When SrAu3Ag2 in P6/mmm is calculated with rev-vdW-DF2, the electronic DOS in a window of about ±0.4 eV centered on the Fermi energy is 0.387 states/eV per atom. We ran TM on Ba2Pd6BAs in R-3m and found that its electronic DOS in a window of about ±0.4 eV centered on the Fermi energy is 0.517 states/eV per atom. We ran AM05 on SrLa4Ag5 (110) in P4/mmm (10.7 Å thick film) and found that its electronic DOS in a window of about ±0.2 eV centered on the Fermi energy is 1.131 states/eV per atom. When Ca4La3YIr4Zn4 in C2 is calculated with SevenNet-l3i5 (machine-learned potential), the Hill shear modulus is 19.59 GPa, the aggregate Young's modulus Y (VRH) is 53.00 GPa, the ω_max(Γ) of the simulation cell is 192.7 1/cm, the enthalpy of mixing ΔH_mix from the Amm2 end members CaLaIrZn and CaYIrZn is 0.758 meV per atom, the Poisson's ratio (Hill) is 0.352 and the polycrystalline longitudinal sound velocity is 3.469 km/s.